DFT results

compound; space group; functional; heat of formation [eV atom⁻¹]
Zn2TeSe; No. 122; r2SCAN; -0.7
Ca2Mn2C2N; No. 12; r2SCAN; -0.4